{"formula": "ordered Ti5Ge1.5Si1.5", "sg": "P-62m", "case": "neutral vacant Ge site (Va_Ge), 32-atom cell", "xc": "DFT-r2SCAN", "average nearest-neighbor outward relaxation at the defect site [Å]": -0.026, "maximum atomic displacement in the host lattice [Å]": 0.090}
{"formula": "Al5ZnS8", "sg": "I-4m2", "case": "neutral Zn antisite on the S site (Zn_S) (next to 3 Al and 1 Zn), 28-atom cell", "xc": "rev-vdW-DF2", "electronic density of states near the Fermi level (within about 0.4 eV) [states/eV per atom]": 0.189}
{"formula": "In2AgTe3I (010)", "sg": "Cm", "case": "6.7 Å film", "xc": "DFT-HSE06", "remark": "doubtful: it includes the strain energy of another functional's geometry", "surface energy γ [J/m2]": 0.34}
{"formula": "AlNi7", "sg": "Fm-3m", "xc": "BEEF-vdW", "electronic density of states near the Fermi level (within about 0.4 eV) [states/eV per atom]": 1.282, "spin polarisation near the Fermi level [%]": -45.03, "max. atomic spin moment ms [μ_B]": 0.505}
{"formula": "AlMn", "sg": "Pm-3m", "case": "Ta incorporated on the Al sublattice (Ta_Al), 1 in 16", "xc": "DFT-PBEsol", "electronic density of states near the Fermi level (within about 0.4 eV) [states/eV per atom]": 0.929, "spin polarisation near the Fermi level [%]": -75.96, "max. atomic spin moment ms [μ_B]": 1.946}
{"formula": "IrN2", "sg": "P21/c", "case": "Si incorporated on the Ir sublattice (Si_Ir), 1 in 12", "xc": "MACE-MPA-0 (machine-learned potential)", "remark": "doubtful", "energy of substitution [eV]": -1.30}
{"formula": "In6Co4Ca (001)", "sg": "I-42m", "case": "9.5 Å film", "xc": "DFT-HSE06", "magnetic moment [μ_B/atom]": 0.56}
{"formula": "Ga2CuPd4Sc", "sg": "P4/mmm", "case": "neutral Pd antisite on the Sc site (Pd_Sc), 32-atom cell", "xc": "DFT-r2SCAN", "average nearest-neighbor outward relaxation at the defect site [Å]": 0.038, "maximum atomic displacement in the host lattice [Å]": 0.099}